Calculated properties

* silver(I) nitrate (AgNO$_{3}$) (R-3c), constrained to the NaNO$_{3}$ lattice: HSE06@PBE calculated bandgap 3.17 eV
* Ru$_{3}$Re (P6$_{3}$/mmc): DFT-r2SCAN D(E) averaged from about 0.2 eV below to about 0.2 eV above E$_{F}$ 0.617 states/eV per atom
* G-phase Ni$_{16}$Ta$_{6}$Ge$_{7}$: DFT-PBE cell length a 11.43 Å [expt.: a = 11.446 Å (Mg6Cu16Si7 type)]
* Sn$_{2}$GeSi$_{3}$N$_{8}$ (Pm), under biaxial strain of +2.25% in the (001) plane: PET-OMat-S (machine-learned potential) mean atomic volume 13.2 Å³ per atom
* Fe$_{3}$Ca$_{3}$Sb$_{4}$ (Fdd2): DFT-PBE magnetic moment 0.00 μB/atom
* NiCoMn$_{2}$ (Fm-3m), at a pressure of 6 GPa: DFT-PBEsol maximum spin magnetic moment on a single atom 3.097 μB
* BaSrSnZrO6 (Pmmm): SevenNet-0 (machine-learned potential) lowest optical-branch frequency at the BZ center (negative for an imaginary mode) -76.84 cm⁻¹
* NiPdFe$_{6}$ (P4/mmm): EAM (force field) (remark: doubtful: it relaxed to a cell whose proportions differ from the given one's by over 8%; without LO-TO splitting) ω$_{max}$(Γ) 305 cm⁻¹